[r2SCAN] In4GaTe3Se2 (space group Cm), neutral Te vacancy (site 2 of 3), 30-atom simulation cell: density of states within about 0.4 eV of the Fermi energy = 0.328 states/eV per atom